First-principles data

MS-B86bl predicts that Nb2Ta4Mo3 (P-3m1) has a density of states within about 0.2 eV of the Fermi energy of 0.889 states/eV per atom.
vdW-DF2 gives Ir3PtZr2Si4 (P-4m2) (cell parameters taken from Zr2PtNi3Si4) a density of states within about 0.2 eV of the Fermi energy of 0.455 states/eV per atom.